Calculated properties

Cu3AsS4 (Pmn21) (+0.75% biaxial strain in the (001) plane) was studied in vdW-DF2, where its E(ε) − E(0) equals 0.939 meV/atom and its mean biaxial stress (tension positive) equals 0.894 GPa.